A surface Ga atom (bonded to 3 N, and to Cl of the adsorbate; level with the adsorbate-free surface's top heavy atom; one of 2 alike) beside intact adsorbed AlCl3 on bare GaN(10-10) (coverage 1.01 per nm²) was studied in r²SCAN ΔSCF on r²SCAN+rVV10 geometries (remark: its lab check passed, but had no case like this; its calibration, in a metal, may not carry over; at best metastable, as a reacted form is lower), where its Ga 2p3/2 BE (vs. E<sub>vac</sub> of the adsorbate-free surface, one-point calibration to experiment) equals 1121.87 eV.